Crystal, Case, Functional, Remark, Activation energy of diffusion [eV]
added fluorine atom in amorphous Mo2C, "in one cell, at the highest saddle of the easiest endless path, with nearby atoms Mo 2.04, Mo 2.06, Mo 2.24, Mo 2.36, Mo 2.49 Å away, without zero-point energy", DFT (r2SCAN), "not checked against measurements; a most stable site has a host atom moved to another place, and a lower one may have been missed; an unconverged hop may be higher; for H in metallic glasses such barriers are mostly above the measured ones; a learned potential made the glass", 1.84
added oxygen atom in amorphous TiN, "mean over cells, without zero-point energy", RPBE on rescaled r2SCAN geometries, "not checked against measurements; a most stable site has a host atom moved to another place, and a lower one may have been missed; leaves out a cell with no converged saddle; for H in metallic glasses such barriers are mostly above the measured ones; a learned potential made the glass", 3.32
added oxygen atom in amorphous TaC, "mean over cells, without zero-point energy", DFT (r2SCAN), "not checked against measurements; the glass itself settled at a site, which makes this unsure; a most stable site has a host atom moved to another place, and a lower one may have been missed; for H in metallic glasses such barriers are mostly above the measured ones; a learned potential made the glass", 3.44
added carbon atom in amorphous Ta4N5, "in one cell, at the highest saddle of the easiest endless path, with nearby atoms N 1.44, Ta 2.03, Ta 2.16, Ta 2.26, Ta 2.44 Å away, without zero-point energy", RPBE on rescaled r2SCAN geometries, "not checked against measurements; the glass itself settled at a site, which makes this unsure; for H in metallic glasses such barriers are mostly above the measured ones; a learned potential made the glass", 2.56
an extra Cl atom in amorphous Ti37Al27C36, "in one cell, at the highest saddle of the easiest endless path, with nearby atoms Al 2.22, Al 2.26, Ti 2.35, Al 2.54 Å away, without zero-point energy", RPBE on rescaled r2SCAN geometries, "not checked against measurements; a site's energy may be too low, if the glass itself settled; a most stable site has a host atom moved to another place, and a lower one may have been missed; for H in metallic glasses such barriers are mostly above the measured ones; a learned potential made the glass", 2.23
an extra Cl atom in amorphous Ta36Si14N50, "mean over cells, without zero-point energy", RPBE on rescaled r2SCAN geometries, "not checked against measurements; a most stable site has a host atom moved to another place, and a lower one may have been missed; the glass itself settled at a site, which makes this unsure; leaves out a cell with no converged saddle; for H in metallic glasses such barriers are mostly above the measured ones; a learned potential made the glass", 3.94
added fluorine atom in amorphous MoN, "in one cell, at the highest saddle of the easiest endless path, with nearby atoms Mo 2.07, Mo 2.13, N 2.26, N 2.30, N 2.35, Mo 2.40, Mo 2.56 Å away, without zero-point energy", PBEsol on rescaled r2SCAN geometries, "not checked against measurements; a most stable site has a host atom moved to another place, and a lower one may have been missed; for H in metallic glasses such barriers are mostly above the measured ones; a learned potential made the glass", 1.98
added oxygen atom in amorphous TiSi, "mean over cells, without zero-point energy", RPBE on rescaled r2SCAN geometries, "not checked against measurements; a site's energy may be too low, if the glass itself settled; a most stable site has a host atom moved to another place, and a lower one may have been missed; for H in metallic glasses such barriers are mostly above the measured ones; a learned potential made the glass", 1.83
added oxygen atom in amorphous Ir45Ta55, "in one cell, at the highest saddle of the easiest endless path, with nearby atoms Ta 2.01, Ta 2.04, Ta 2.12, Ir 2.21 Å away, without zero-point energy", PBEsol on rescaled r2SCAN geometries, "not checked against measurements; a site's energy may be too low, if the glass itself settled; for H in metallic glasses such barriers are mostly above the measured ones; a learned potential made the glass", 2.00
added oxygen atom in amorphous Ta4N5, "in one cell, at the highest saddle of the easiest endless path, with nearby atoms Ta 1.99, Ta 2.04, Ta 2.18, Ta 2.34 Å away, without zero-point energy", RPBE on rescaled r2SCAN geometries, "not checked against measurements; a most stable site has a host atom moved to another place, and a lower one may have been missed; a lower path may have been missed; for H in metallic glasses such barriers are mostly above the measured ones; a learned potential made the glass", 3.33
added oxygen atom in amorphous WSi2, "mean over cells, without zero-point energy", PBEsol on rescaled r2SCAN geometries, "not checked against measurements; the glass itself settled at a site, which makes this unsure; for H in metallic glasses such barriers are mostly above the measured ones; a learned potential made the glass", 2.28
added fluorine atom in amorphous Ti35Al15N50, "mean over cells, without zero-point energy", RPBE on rescaled r2SCAN geometries, "not checked against measurements; the glass itself settled at a saddle, which makes this unsure; a most stable site has a host atom moved to another place, and a lower one may have been missed; for H in metallic glasses such barriers are mostly above the measured ones; a learned potential made the glass", 2.59
added hydrogen atom in amorphous Pd78Cu6Si16, "mean over cells, without zero-point energy", DFT (r2SCAN), "this method missed its lab check on diffusion barriers; a lowest site has an imaginary mode, so a lower one may exist; for H in metallic glasses such barriers are mostly above the measured ones; a learned potential made the glass", 0.30
added fluorine atom in amorphous WSi2, "mean over cells, without zero-point energy", RPBE on rescaled r2SCAN geometries, "not checked against measurements; a cell of the glass isn't fully settled; a most stable site has a host atom moved to another place, and a lower one may have been missed; an unconverged hop may be higher; for H in metallic glasses such barriers are mostly above the measured ones; a learned potential made the glass", 2.13
added carbon atom in amorphous W2N, "mean over cells, without zero-point energy", PBEsol on rescaled r2SCAN geometries, "not checked against measurements; the glass itself settled at a site, which makes this unsure; for H in metallic glasses such barriers are mostly above the measured ones; a learned potential made the glass", 2.83
an extra O atom in amorphous Ta50Si20N30, "in one cell, at the highest saddle of the easiest endless path, with nearby atoms Ta 2.02, Ta 2.17, Ta 2.27 Å away, without zero-point energy", DFT (r2SCAN), "not checked against measurements; the glass itself settled at a site, which makes this unsure; for H in metallic glasses such barriers are mostly above the measured ones; a learned potential made the glass", 1.83
added chlorine atom in amorphous Ti42Si8N50, "in one cell, at the highest saddle of the easiest endless path, with nearby atoms Si 2.16, Ti 2.23, Si 2.37, Ti 2.43, Ti 2.54 Å away, without zero-point energy", PBEsol on rescaled r2SCAN geometries, "not checked against measurements; a site's energy may be too low, if the glass itself settled; a most stable site has a host atom moved to another place, and a lower one may have been missed; for H in metallic glasses such barriers are mostly above the measured ones; a learned potential made the glass", 3.90
added chlorine atom in amorphous Ta4N5, "in one cell, at the highest saddle of the easiest endless path, with nearby atoms Ta 2.36, N 2.38, N 2.43, N 2.52, N 2.52, Ta 2.58, Ta 2.63, Ta 2.99 Å away, without zero-point energy", RPBE on rescaled r2SCAN geometries, "not checked against measurements; a most stable site has a host atom moved to another place, and a lower one may have been missed; for H in metallic glasses such barriers are mostly above the measured ones; a learned potential made the glass", 3.53
an extra N atom in amorphous TiSi, "in one cell, at the highest saddle of the easiest endless path, with nearby atoms Ti 1.93, Si 1.95, Si 2.01, Ti 2.02, Ti 2.04 Å away, without zero-point energy", PBEsol on rescaled r2SCAN geometries, "not checked against measurements; a site's energy may be too low, if the glass itself settled; for H in metallic glasses such barriers are mostly above the measured ones; a learned potential made the glass", 2.03
an extra Cl atom in amorphous WN, "in one cell, at the highest saddle of the easiest endless path, with nearby atoms W 2.18, N 2.28, W 2.41, W 2.68 Å away, without zero-point energy", PBEsol on rescaled r2SCAN geometries, "not checked against measurements; a most stable site has a host atom moved to another place, and a lower one may have been missed; for H in metallic glasses such barriers are mostly above the measured ones; a learned potential made the glass", 4.68
added chlorine atom in amorphous Ru50Ta50, "mean over cells, without zero-point energy", DFT (r2SCAN), "not checked against measurements; a site's energy may be too low, if the glass itself settled; an unconverged hop may be higher; for H in metallic glasses such barriers are mostly above the measured ones; a learned potential made the glass", 2.20
an extra N atom in amorphous W2N, "in one cell, at the highest saddle of the easiest endless path, with nearby atoms W 1.91, W 1.92, W 2.00 Å away, without zero-point energy", RPBE on rescaled r2SCAN geometries, "not checked against measurements; the glass itself settled at a site, which makes this unsure; the glass itself settled at a saddle, which makes this unsure; exchange with the host's own atoms wasn't searched, and may be easier; for H in metallic glasses such barriers are mostly above the measured ones; a learned potential made the glass", 3.09
added oxygen atom in amorphous Ti37Al27C36, "in one cell, at the highest saddle of the easiest endless path, with nearby atoms Al 1.80, Al 1.87, Ti 1.96, Ti 2.46 Å away, without zero-point energy", PBEsol on rescaled r2SCAN geometries, "not checked against measurements; the glass itself settled at a site, which makes this unsure; a site's energy may be too low, if the glass itself settled; a most stable site has a host atom moved to another place, and a lower one may have been missed; for H in metallic glasses such barriers are mostly above the measured ones; a learned potential made the glass", 1.21
added hydrogen atom in amorphous Ti42Si8N50, "in one cell, at the highest saddle of the easiest endless path, with nearby atoms N 1.51, Ti 1.88, Si 1.94 Å away, without zero-point energy", DFT (r2SCAN), "not checked against measurements; the glass itself settled at a site, which makes this unsure; for H in metallic glasses such barriers are mostly above the measured ones; a learned potential made the glass", 1.78